Calculated properties

DFT (r2SCAN) predicts that zircon-type LuPO4 [I4_1/amd, No. 141] has an electron density-of-states effective mass of 0.47 m0, a N_C (300 K) of 8.2e+18 cm⁻³, a CB1–CB2 separation of 0.45 eV, a hole effective mass m_h* of 3.4 m0, a valence-band density-of-states effective mass of 4.4 m0 and a hole effective density of states (Nv) at 300 K of 2.3e+20 cm⁻³.